DFT results

Formula & Space group & System & Theory & Remark & Work function φ [eV] \\
\hline
ZrNbO4 & C2/m & (001) surface, 19.2 Å film & r2SCAN-L & doubtful: a missing or small moment may come from starting with too little spin, or none & 2.48 \\
NiTiSi & P-62m, #189 & (10-10) slab, 10.5-Å-thick slab & r2SCAN meta-GGA & - & 3.59 \\
Pt₂Rh & - & (001) film, ca. 12 Å thick & MGGAC & - & 5.48 \\
Ru₃Nb & - & (0001) film, ca. 9 Å thick & mTASK & - & 3.79 \\
NbMo3 & Fm-3m & (110) surface, 4.5 Å film & HSE12s & - & 4.34 \\
Al₅Cu₂CoRh₂ & Amm2, #38 & (0 1 0) slab, 4.2-Å-thick slab & r2SCAN meta-GGA & doubtful & 4.78 \\
Sb₄Se₃Te₃ & Immm, #71 & (0 1 0) slab, 9.1-Å-thick slab & r2SCAN meta-GGA & - & 4.32 \\
TaZrSi & - & (001) film, approximately 7 Å thick, indexed in the ordered unit cell, with Ti on the outermost Zr sites & HSE06 hybrid DFT & - & 3.86 \\
AgBaSi & P6₃/mmc, #194 & (11-20) slab, 8.7-Å-thick slab & HISS & - & 3.18 \\
In₂AgSc₃ & P4/mmm, #123 & (1 1 0) slab, 7.1-Å-thick slab & HISS & - & 3.93 \\
Ru₅NbTa₂Ti₂ & P4/mmm, #123 & (1 1 0) slab, 8.6-Å-thick slab & MGGAC & - & 4.74 \\
Ta5Ru6Cu & Immm & (001) surface, 13.1 Å film & HSE06 hybrid DFT & - & 4.94 \\
RhRu₅ & C2/m, #12 & (1 0 0) slab, 9.4-Å-thick slab & GGA-PBEsol & - & 4.72 \\
Al₂Cu₂Ni & Cm, #8 & (0 1 0) slab, 3.5-Å-thick slab & r2SCAN+rVV10 & - & 4.31 \\
indium monobismuthide (InBi) & - & (010) film, thickness: approx. 8 Å, indexing: ordered cell & r2SCAN meta-GGA & doubtful & 4.31 \\
MoSi2-type PdTi₂ & - & (1 0 1) slab, 11.8-Å-thick slab & r2SCAN+SOC & - & 3.24 \\